Q: What does WC give for Cu3AgHg2Sn2Te8 (C2) (remark: doubtful: it includes the strain energy of another functional's geometry)?
A: The enthalpy of mixing ΔH_mix from the I-42m end members Cu₂HgSnTe₄ and Ag₂HgSnTe₄ is 1.437 meV per atom.